Simulation summary

NbSiZr (Pnma, orthorhombic); r2SCAN; net magnetic moment μ 0.00 μ_B/atom
Cu₄MgP₂ (R3̄m, rhombohedral); r2SCAN; net magnetic moment μ 0.00 μ_B/atom